Formula  Case  Method  Remark  Result
rutile cell of 24 TiO$_{2}$ formula units with 2 Ti replaced with Sc and 1 O atom removed  lowest-energy arrangement identified, zero stress, space group P1, ideal rutile cell setting with a ≤ b  PBEsol on r²SCAN+rVV10 geometries  not checked against measurements  mean Born effective charge of Ti along a 5.87 e; mean Born effective charge of Ti along b 5.85 e; mean Born effective charge of Ti along c 7.16 e; mean Born effective charge of Sc along a 4.32 e; mean Born effective charge of Sc along b 4.39 e; mean Born effective charge of Sc along c 5.11 e
Ca/Hf co-doped BaTiO$_{3}$ perovskite (1 Ca replacing Ba and 1 Hf replacing Ti per 8 f.u.)  single quasirandom supercell, fully relaxed at zero pressure, R3m phase, pseudocubic lattice parameters a ≤ b ≤ c  PBEsol on r²SCAN+rVV10 geometries  not checked against measurements  mean Born effective charge of Ti along a 6.04 e; mean Born effective charge of Ti along b 6.04 e; mean Born effective charge of Ti along c 6.04 e; mean Born effective charge of Hf along a 6.57 e; mean Born effective charge of Hf along b 6.57 e; mean Born effective charge of Hf along c 6.57 e